DFT results

| Crystal | Symmetry | Case | Method | Remark | Surface energy [J/m²] |
|---|---|---|---|---|---|
| TaTiO4(010) | Cmmm, #65 | 6.8 Å thick film | vdW-DF-C09 | doubtful: it includes the strain energy of another functional's geometry | 0.87 |
| Sn3CGe2 | P3m1 | (11-20) surface, 4.1 Å film | PBE | doubtful: it includes the strain energy of another functional's geometry | 0.39 |
| NaZnF3 | Pnma | (001) surface, 8.1 Å film | CHGNet 0.3.0+D3(BJ) (machine-learned potential) | - | 0.63 |
| zincblende ZnS(110) | F-43m, #216 | 9.6 Å thick film | Stillinger-Weber (force field) | - | 1.19 |